- Rb2ScSi4O10F in I4/m, tetragonal: DFT-r2SCAN rms thermal displacement of O atoms parallel to c at 298 K 0.112 Å, root-mean-square displacement of oxygen perpendicular to the c axis at 298 K 0.107 Å, rms thermal displacement of F atoms parallel to c at 298 K 0.072 Å, root-mean-square displacement of fluorine perpendicular to the c axis at 298 K 0.143 Å
- LaEr3S6 in P21/m, monoclinic: DFT-r2SCAN √⟨u_a²⟩ of La at 298 K 0.084 Å, La rms displacement from equilibrium along b, ⟨u_b²⟩^(1/2), at 298 K 0.075 Å, rms thermal displacement of La atoms parallel to c at 298 K 0.084 Å, √⟨u_a²⟩ of Er at 298 K 0.088 Å, Er rms displacement from equilibrium along b, ⟨u_b²⟩^(1/2), at 298 K 0.082 Å, rms thermal displacement of Er atoms parallel to c at 298 K 0.084 Å
- Sr2YAlS5 in Cmc21: DFT-r2SCAN √⟨u_a²⟩ of Al at 298 K 0.088 Å, Al rms displacement from equilibrium along b, ⟨u_b²⟩^(1/2), at 298 K 0.101 Å, rms thermal displacement of Al atoms parallel to c at 298 K 0.101 Å, √⟨u_a²⟩ of S at 298 K 0.091 Å, S rms displacement from equilibrium along b, ⟨u_b²⟩^(1/2), at 298 K 0.102 Å, rms thermal displacement of S atoms parallel to c at 298 K 0.101 Å
- Nd2HfS5 in Pnma: DFT-r2SCAN √⟨u_a²⟩ of Nd at 298 K 0.085 Å, Nd rms displacement from equilibrium along b, ⟨u_b²⟩^(1/2), at 298 K 0.072 Å, rms thermal displacement of Nd atoms parallel to c at 298 K 0.082 Å, √⟨u_a²⟩ of Hf at 298 K 0.076 Å, Hf rms displacement from equilibrium along b, ⟨u_b²⟩^(1/2), at 298 K 0.074 Å, rms thermal displacement of Hf atoms parallel to c at 298 K 0.073 Å
- metavariscite AlPO4·2H2O: DFT-r2SCAN √⟨u_a²⟩ of P at 298 K 0.061 Å, P rms displacement from equilibrium along b, ⟨u_b²⟩^(1/2), at 298 K 0.063 Å, rms thermal displacement of P atoms parallel to c at 298 K 0.067 Å, √⟨u_a²⟩ of O at 298 K 0.091 Å, O rms displacement from equilibrium along b, ⟨u_b²⟩^(1/2), at 298 K 0.092 Å, rms thermal displacement of O atoms parallel to c at 298 K 0.114 Å
- CdIn2SiAs4 in I-42m: r²SCAN+rVV10 rms thermal displacement of Cd atoms parallel to c at 298 K 0.131 Å, root-mean-square displacement of cadmium perpendicular to the c axis at 298 K 0.124 Å, rms thermal displacement of In atoms parallel to c at 298 K 0.110 Å, root-mean-square displacement of indium perpendicular to the c axis at 298 K 0.110 Å, rms thermal displacement of Si atoms parallel to c at 298 K 0.090 Å, root-mean-square displacement of silicon perpendicular to the c axis at 298 K 0.093 Å
- uklonskovite (NaMg(SO4)F·2H2O): DFT-r2SCAN √⟨u_a²⟩ of Na at 298 K 0.120 Å, Na rms displacement from equilibrium along b, ⟨u_b²⟩^(1/2), at 298 K 0.167 Å, rms thermal displacement of Na atoms parallel to c at 298 K 0.126 Å, √⟨u_a²⟩ of Mg at 298 K 0.096 Å, Mg rms displacement from equilibrium along b, ⟨u_b²⟩^(1/2), at 298 K 0.081 Å, rms thermal displacement of Mg atoms parallel to c at 298 K 0.096 Å
- Sr3TaP3O in Pnma, orthorhombic: r²SCAN+rVV10 √⟨u_a²⟩ of Sr at 298 K 0.097 Å, Sr rms displacement from equilibrium along b, ⟨u_b²⟩^(1/2), at 298 K 0.097 Å, rms thermal displacement of Sr atoms parallel to c at 298 K 0.102 Å, √⟨u_a²⟩ of Ta at 298 K 0.076 Å, Ta rms displacement from equilibrium along b, ⟨u_b²⟩^(1/2), at 298 K 0.079 Å, rms thermal displacement of Ta atoms parallel to c at 298 K 0.079 Å
- TlMnCl3 in Pnma, orthorhombic: r²SCAN+U+rVV10 √⟨u_a²⟩ of Cl at 298 K 0.140 Å, Cl rms displacement from equilibrium along b, ⟨u_b²⟩^(1/2), at 298 K 0.127 Å, rms thermal displacement of Cl atoms parallel to c at 298 K 0.134 Å
- Ca5MgSe6 in C2/m, monoclinic: r²SCAN+rVV10 √⟨u_a²⟩ of Ca at 298 K 0.095 Å, Ca rms displacement from equilibrium along b, ⟨u_b²⟩^(1/2), at 298 K 0.095 Å, rms thermal displacement of Ca atoms parallel to c at 298 K 0.095 Å, √⟨u_a²⟩ of Mg at 298 K 0.120 Å, Mg rms displacement from equilibrium along b, ⟨u_b²⟩^(1/2), at 298 K 0.120 Å, rms thermal displacement of Mg atoms parallel to c at 298 K 0.120 Å
- SrNi12B6 in R-3m, rhombohedral: DFT-r2SCAN rms thermal displacement of Sr atoms parallel to c at 298 K 0.075 Å, root-mean-square displacement of strontium perpendicular to the c axis at 298 K 0.078 Å, rms thermal displacement of Ni atoms parallel to c at 298 K 0.062 Å, root-mean-square displacement of nickel perpendicular to the c axis at 298 K 0.065 Å, rms thermal displacement of B atoms parallel to c at 298 K 0.079 Å, root-mean-square displacement of boron perpendicular to the c axis at 298 K 0.075 Å
- BiSb3Te6 in R-3m, rhombohedral: r²SCAN+rVV10 rms thermal displacement of Bi atoms parallel to c at 298 K 0.139 Å, root-mean-square displacement of bismuth perpendicular to the c axis at 298 K 0.119 Å, rms thermal displacement of Sb atoms parallel to c at 298 K 0.148 Å, root-mean-square displacement of antimony perpendicular to the c axis at 298 K 0.122 Å, rms thermal displacement of Te atoms parallel to c at 298 K 0.117 Å, root-mean-square displacement of tellurium perpendicular to the c axis at 298 K 0.114 Å
- CoPdF6 in R-3, rhombohedral: r²SCAN+U rms thermal displacement of Co atoms parallel to c at 298 K 0.081 Å, root-mean-square displacement of cobalt perpendicular to the c axis at 298 K 0.081 Å, rms thermal displacement of Pd atoms parallel to c at 298 K 0.071 Å, root-mean-square displacement of palladium perpendicular to the c axis at 298 K 0.074 Å, rms thermal displacement of F atoms parallel to c at 298 K 0.110 Å, root-mean-square displacement of fluorine perpendicular to the c axis at 298 K 0.104 Å
- ordered Ga0.5Al0.5O in R-3m, rhombohedral: DFT-r2SCAN rms thermal displacement of Ga atoms parallel to c at 298 K 0.064 Å, root-mean-square displacement of gallium perpendicular to the c axis at 298 K 0.093 Å, rms thermal displacement of Al atoms parallel to c at 298 K 0.059 Å, root-mean-square displacement of aluminum perpendicular to the c axis at 298 K 0.052 Å, rms thermal displacement of O atoms parallel to c at 298 K 0.058 Å, root-mean-square displacement of oxygen perpendicular to the c axis at 298 K 0.059 Å
- ordered Mg0.5Hg0.5Te in R3m, rhombohedral: r²SCAN+rVV10 rms thermal displacement of Mg atoms parallel to c at 298 K 0.153 Å, root-mean-square displacement of magnesium perpendicular to the c axis at 298 K 0.154 Å, rms thermal displacement of Hg atoms parallel to c at 298 K 0.196 Å, root-mean-square displacement of mercury perpendicular to the c axis at 298 K 0.201 Å, rms thermal displacement of Te atoms parallel to c at 298 K 0.145 Å, root-mean-square displacement of tellurium perpendicular to the c axis at 298 K 0.150 Å
- Sr2Ca2Bi2O in I4/mmm: r²SCAN+rVV10 rms thermal displacement of O atoms parallel to c at 298 K 0.136 Å, root-mean-square displacement of oxygen perpendicular to the c axis at 298 K 0.089 Å